At the r2SCAN with HSE06 band edges level, the Mg(Zn) defect in trigonal ordered Mg0.5Zn0.5Se0.5S0.5 (P3m1, trigonal) (in the growth limit that most favours this defect) (remark: Its formation energy is below zero at every Fermi level, so either the crystal takes up this defect in bulk, or a competing phase that would limit it isn't listed) shows a defect formation energy with E_F halfway between the VBM and CBM of -0.27 eV.
At the HSE06 level, Mo on In's site next to interstitial F in bixbyite In2O3 (Ia-3) (remark: Mo_In–F_i(+2) is lower with its parts further apart; F_i(+1) can rearrange into a lower defect; F_i can rearrange into a lower defect) shows an association energy (Fermi level at the host's own trapped hole's level, positive = bound) of 0.17 eV.
According to r2SCAN+rVV10, the (0001) surface of Ta2Se3S (P-6m2) (ending in Se over Ta, Se and S and, on the other side, ending in Se over Ta, Se, Se, Ta, Se and S) has an average surface energy of the two slab faces of 0.20 J m⁻², a cleavage energy E_cl of 24.5 meV/Å² and an average isotropic surface stress (positive = tensile) of -0.1 N/m.
At the r2SCAN level, a (101)-oriented surface of tetragonal Ca3Ga2O6 (I4/mmm, tetragonal) (terminated by GaO over O) shows a theoretical energy gap at the surface of 2.10 eV.